Within r²SCAN, L12 Fe₃Al is found to have a bulk modulus of 171 GPa. Experiment gives Fe3Al (Fm-3m) a bulk modulus of 136 GPa (298 K, isothermal).
Within vdW-DF-C09, L12 VRh₃ is found to have a bulk modulus of 285 GPa.
Zr3Bi2Sn [Cmcm] was studied in PBEsol, where its bulk modulus equals 94 GPa.
Within PBEsol, Fr₂HfH₆ [P-3m1] is found to have a bulk modulus of 15 GPa.
Cu6TiWSe8 [F-43m] was studied in PET-OMAD-S (machine-learned potential), where its bulk modulus equals 56 GPa.
AgAl₂Se₄ [P-42m] (constrained to the AgAl₂Te₄ lattice) was studied in PBEsol, where its bulk modulus equals 13 GPa.
Within PBEsol, Nb₂Mn₃Mo [R-3m] is found to have a bulk modulus of 222 GPa.
Within HSEsol, Nb₂MoGe₂ [P4/mbm] is found to have a bulk modulus of 219 GPa.
Within r²SCAN, Pt₄Co₄Al [I4/mmm] is found to have a bulk modulus of 208 GPa.
Within MACE-MPA-0 (machine-learned potential), RbK₅As₂ [P3m1] is found to have a bulk modulus of 15 GPa.
RePt₃ [P6₃/mmc] was studied in HSE06, where its bulk modulus equals 315 GPa.
Cs₂SnBr₄I₂ [I4/mmm] (constrained to the Cs₂SnCl₄I₂ lattice) was studied in PBEsol, where its bulk modulus equals 20 GPa.